Computed values

Al3 In1 O6 (R3), +2.4% (0001) biaxial strain by MACE-MPA-0 (machine-learned potential) → strain energy 15.76 meV/atom, average in-plane stress (tensile positive) 10.40 GPa
Mg1 S2 Sr1 (P4/mmm) by GW (G0W0 from LDA) → computed smallest direct gap 2.863 eV
sinoite (Si2N2O), -1% (001) biaxial strain by GW (G0W0 from PBE) → computed smallest direct gap 7.268 eV
FeB-type YPt (Pnma), uniaxially strained by +1.2% along [001] by DFT-r2SCAN → DOS near EF (about ±0.2 eV) 0.588 states/eV per atom, strain energy 0.849 meV/atom, axial stress under uniaxial loading (tensile positive) 1.057 GPa
TaNbP2 (P-6m2) by PET-OMAD-S (machine-learned potential) → frequency of the lowest Γ-point optical mode (negative values denote imaginary frequencies) 141.2 cm^-1
Fe1 Pd1 (R-3m) by WC (remark: not the ground state) → DOS near EF (about ±0.4 eV) 1.176 states/eV per atom, highest spin magnetic moment among all atomic sites 2.445 Bohr magnetons; vs experiment: Fe1 Pd1 (CuAuI type, P4/mmm): ordered moment = 2.85 μB (for Fe)
Be2 Mn1 (P63/mmc), +0.8% (0001) biaxial strain by DFT-PBE → atomic volume 8.5 Å^3/atom
Hg1 Mn3 Te4 (P-3m1), AFM, alternating (10-10) planes by rSCAN → DOS near EF (about ±0.4 eV) 0.514 states/eV per atom, highest spin magnetic moment among all atomic sites 4.054 Bohr magnetons